DFT results

compound & space group & system & functional & average Mössbauer isomer shift (IS) referenced to CaSnO$_3$ or SnO$_2$ [mm/s] \\
\hline
intermetallic La$_3$Ru$_2$Sn$_3$ & C2/m & 119Sn Mössbauer effect & DFT-r2SCAN & 1.95 \\
Sn5O(PO4)6 & R-3 & 119Sn Mössbauer spectrum & DFT-r2SCAN & -0.13 \\
intermetallic La$_2$InSn$_5$ & Pbam & 119Sn Mössbauer effect & DFT-r2SCAN & 2.46 \\
PbSn3S4 & Pm & 119Sn Mössbauer spectrum & r2SCAN+rVV10 & 3.33 \\
intermetallic Y$_2$Ni$_3$Sn$_5$ & Cmc2$_1$ & 119Sn Mössbauer effect & DFT-r2SCAN & 1.89 \\
Rh$_7$Sn$_3$B$_2$ (rhodium tin boride) & Cmmm & 119Sn Mössbauer effect & DFT-r2SCAN & 1.46 \\
La4Sn2O & P21/m & 119Sn Mössbauer spectrum & DFT-r2SCAN & 1.87 \\
intermetallic YCuSn$_3$ & Pbcm & 119Sn Mössbauer effect & DFT-r2SCAN & 2.23 \\